DFT results

## TiCo2Al3 (#123), (110) surface, t_film = 9.9 Å
HSE06 results
work function: 4.37 eV

## Co2AgAl4 (#166), (11-20) surface, t_film = 7.0 Å
r2SCAN results
remark: doubtful
work function: 4.22 eV

## Pd2Ge3 (#62), (001) surface, t_film = 9.5 Å
HSE06 results
work function: 4.56 eV

## Fe2PtAl3 (#123), (110) surface, t_film = 8.2 Å
PBEsol results
work function: 4.86 eV

## HfCo6Zn5, (010) film, about 12 Å thick ({110} on the underlying cubic axes), with In for the outermost Zn
N12 results
remark: doubtful
work function: 4.11 eV

## Sc3Co2Zn (#123), (101) surface, t_film = 11.8 Å
vdW-DF results
work function: 2.88 eV

## Ir3Zn7 (#12), (100) surface, t_film = 20.0 Å
r2SCAN results
work function: 4.82 eV

## Y3Cu2Zn4 (#12), (110) surface, t_film = 7.9 Å
HSE06 results
work function: 3.56 eV